DFT results

the aqueous cleavage of the Si-O bond of Si(OSiH3)2F-OSiH3 (a cluster model of SiO2) by NH2OH (by its O), 3 further explicit waters, etchant at 1 mol/L, associative path | ωB97M-V/C-PCM//B3LYP-D4 (remark: this method missed its lab check) | largest free energy barrier at 25 °C measured from the reactants or any preceding minimum: 81.8 kJ mol⁻¹ | lg(k/s⁻¹) per bond from Eyring theory at 25 °C and c(etchant) = 1 mol/L: -1.5
a 6-atom Pt cluster on W(110), with half a layer of O in threefold hollows (2×1), unreacted with the surface | PBEsol (remark: the same calculation in r2SCAN+rVV10 missed its lab check; a larger cell may hold a lower, longer shape; rests on an intact structure that is metastable against reacting with the surface; the flat form isn't level) | heaped or upright minus flat-lying energy difference: -0.04 eV
wurtzite GaN, defect pair of Ga-site Cd and Ga-site Mg, net spin 2 μB at charge 0 and 1 μB at charge -1 | r2SCAN | offset ΔQ of the potential energy curve minima for charge states 0 and -1: 0.54 amu^½ Å | maximum ionic displacement between the 0 and -1 charge states: 0.02 angstrom
Si2H6 adsorbed on Si-terminated C54-TiSi2(111) precovered with 3.9 (Cp) per nm², 1.82 nm² cell | RPBE//rev-vdW-DF2 (remark: the same calculation in rev-vdW-DF2 missed its lab check on clean surfaces; the layer has a lower arrangement that the search missed) | adsorption energy (negative values indicate binding): 0.26 eV
bilayer of α-In2Se3-type Ga2Te3 (fourfold side down) on α-In2Se3-type Ga2Te3 (fourfold side up) midway between AcBbA BcCaB and AcBbA CaAbC stacking, sites lettered from the bottom, anions in capitals | r2SCAN+rVV10 (remark: not checked against measurements; a layer's own planes slip at some shifts, so it may keep its form only by symmetry) | total energy with respect to the AcBbA BcCaB configuration: 16.44 meV per unit cell | interlayer distance between facing atomic planes: 3.678 angstrom
amorphous In-Ga-Zn oxide (In:Ga:Zn = 1:1:2), In atom (bonded to 5 O; to 6 O without the defect; 2.27 Å from the defect) at an O vacancy (charge +2; the missing O was bonded to 2 In, 1 Ga and 1 Zn; nearest metals In at 2.3 Å, Zn at 2.5 Å, Ga at 2.8 Å, In at 2.8 Å and Ga at 3.0 Å) | LAK on r2SCAN geometries (remark: such values missed their lab check, which had only other elements; a learned potential made the glass) | ¹¹⁵In NMR quadrupolar coupling parameter C_Q: 209 MHz
Ga-Zn-O in the amorphous phase (Ga:Zn at. ratio 1:2), O atom (bonded to 4 Zn; to 1 Ga and 2 Zn without the defect; 3.64 Å from the defect) at interstitial H (charge -1; as a hydroxyl; nearest metals Ga at 2.4 Å, Ga at 2.5 Å, Zn at 2.8 Å, Ga at 2.8 Å and Zn at 3.3 Å) | HSE06 on r2SCAN geometries (remark: such values missed their lab check; a learned potential made the glass; it may ionize in a larger cell; metals trap two of the electrons, and in HSE06 such forms are almost never as stable as charge +1; includes a lasting rearrangement of the glass) | ¹⁷O quadrupole coupling constant (C_Q): 2.96 MHz
non-crystalline In–Ga–Zn oxide with [In]:[Ga]:[Zn] = 2:1:3, O atom (bonded to 2 In, 1 Ga and 1 Zn; 2.84 Å from the defect) at an O vacancy holding one H (charge -1; as H on metal; the missing O was bonded to 3 In; nearest metals In at 2.1 Å, In at 2.6 Å, In at 2.6 Å, Ga at 2.6 Å and Ga at 3.1 Å) | LAK on r2SCAN geometries (remark: such values missed their lab check; a learned potential made the glass; the structure isn't a minimum in HSE06; it may ionize in a larger cell; metals trap two of the electrons, and in HSE06 such forms are almost never as stable as charge +1; the sign means little, as η is near 1) | ¹⁷O quadrupole coupling constant (C_Q): 1.26 MHz